Calculations on monoclinic Ca2MnCr2VO8 in Pc, no. 7 with r²SCAN+U yield a largest atomic magnetic moment of 3.36 μ_B, a saturation magnetisation μ_0M_s of 0.00 T and a magnetic energy difference ΔE = E_other − E_FM (lowest-energy other order) of -18 meV per magnetic atom.
Calculations on PaPt3 in Pm-3m with r²SCAN yield a ΔH_f of -0.92 eV atom⁻¹.
Calculations on a (010)-oriented monoclinic ZnTeO4 surface in P2/c, no. 13 with r²SCAN yield an E_surf of 0.70 J m⁻².
With HSE06+D3, we obtain for rhombohedral Pb2Sb3O9F in R-3, no. 148 an atomic volume of 15.4 Å^3/atom.
With r²SCAN, we obtain for cubic Mg3Ni20As6 in Fm-3m, no. 225 a K_0 of 163 GPa.
With r²SCAN, we obtain for tetragonal TiPt8 in I4/mmm, no. 139 a calculated E_gap of 0.00 eV.
With r²SCAN+rVV10, we obtain for the (0001) surface of RbLaSe2 in R-3m an E_surf of 0.53 J m⁻².
Calculations on a (312)-oriented orthorhombic ordered TiGe0.25Si1.75 surface in I212121, no. 24 with r²SCAN yield an E_surf of 1.76 J m⁻².
Calculations on Pb3Y4F18 in I-43m with r²SCAN yield a mass per unit volume of 6.61 g cm⁻³ and a crystal binding energy relative to isolated atoms of 5.35 eV atom⁻¹.
Calculations on tetragonal NaAgSnTe2 in P4/nmm, no. 129 with HSE06 with spin-orbit coupling yield a HSE06 direct–fundamental gap difference including SOC of 0.00 eV and a HSE06 band gap reduction due to spin-orbit coupling of 0.13 eV.
With HSE06, we obtain for monoclinic Na15Sc7Ir8O30 in C2/m, no. 12 a net magnetization of 0.00 μ_B/atom.
With r²SCAN, we obtain for a (101)-oriented orthorhombic Ca2BeN2 surface in Ibam, no. 72 an E_surf of 0.89 J m⁻².
With HSE06, we obtain for monoclinic Ag2BiBrF4 in C2/m, no. 12 an atomic volume of 17.2 Å^3/atom.
With r²SCAN0, we obtain for triclinic MnAl7F24 in P-1, no. 2 a calculated E_gap of 4.96 eV.
Calculations on monoclinic BiMg2AlMo6O24 in Pc, no. 7 with r²SCAN yield a K_0 of 25 GPa.
With r²SCAN, we obtain for hexagonal Er2RhSi3 in P63/mmc, no. 194 (remark: 4f moments left out) a net magnetization of 0.00 μ_B/atom.
Calculations on monoclinic CsLa(CO3)2 in C2/c, no. 15 with HSE06 yield a calculated min. direct gap of 6.08 eV and a calculated energy gap including spin-orbit interaction of 6.09 eV.
With r²SCAN, we obtain for a (10-13)-oriented trigonal Co2OsAl3 surface in P-3m1, no. 164 a vacuum work function of 4.76 eV.
Calculations on rhombohedral InHf2ZrS6 in R-3, no. 148 with r²SCAN+rVV10 yield a mass per unit volume of 4.84 g cm⁻³, an energy above the lowest-energy combination of other phases of 45 meV atom⁻¹, a crystal binding energy relative to isolated atoms of 5.63 eV atom⁻¹ and a N(E_F) of 0.29 per eV per atom.
With r²SCANh, we obtain for orthorhombic MgInAsTe in Pmn21, no. 31 a calculated min. direct gap of 1.65 eV, a calculated energy gap including spin-orbit interaction of 1.50 eV, a mass per unit volume of 4.62 g cm⁻³ and an energy above the lowest-energy combination of other phases of 49 meV atom⁻¹.
With r²SCAN, we obtain for trigonal Mg9W12(OH)2S24I4Cl12 in P3, no. 143 a ΔH_f of -1.34 eV atom⁻¹.
With r²SCAN+rVV10, we obtain for triclinic BeInAl2AsSe4 in P1, no. 1 a mass per unit volume of 4.45 g cm⁻³, an energy above the lowest-energy combination of other phases of 32 meV atom⁻¹ and a crystal binding energy relative to isolated atoms of 3.92 eV atom⁻¹.
Calculations on Rb3Al2H3F6 in P63/m with r²SCAN+rVV10 yield a net magnetization of 0.00 μ_B/atom.
Calculations on a neutral missing Cu atom (VCu) in monoclinic Cs20Li2Cu8TiNb8MoTe40 in C2, no. 5 (under copper-rich conditions) with r²SCAN yield an E_form of 1.26 eV.
With r²SCAN+rVV10, we obtain for AgAlGe2S4 in P21/c an atomic volume of 21.3 Å^3/atom.
Calculations on Sc3Ti13C8 in R-3m with r²SCAN yield a mass per unit volume of 4.22 g cm⁻³, an energy above the lowest-energy combination of other phases of 84 meV atom⁻¹, a crystal binding energy relative to isolated atoms of 6.25 eV atom⁻¹ and a N(E_F) of 0.76 per eV per atom.
Calculations on orthorhombic NiPSe in Pbcn, no. 60 with r²SCAN+rVV10 yield a ΔH_f of -0.35 eV atom⁻¹.
With r²SCAN, we obtain for monoclinic CuMnS2 in Cm, no. 8 a ΔH_f of -0.68 eV atom⁻¹.
With r²SCAN, we obtain for monoclinic Tl2OsO5 in P21/c, no. 14 a ΔH_f of -0.99 eV atom⁻¹.
With r²SCAN+rVV10, we obtain for orthorhombic ZnAl2SeS3 in Pnma, no. 62 an atomic volume of 21.7 Å^3/atom.
With r²SCAN, we obtain for rhombohedral Hf9Ta7N24 in R-3, no. 148 a rigidity modulus of 119 GPa and a Young's modulus (Y) of 310 GPa.
Calculations on BaSr2O3 in P-3m1 with HSE06 yield a calculated E_gap of 4.15 eV.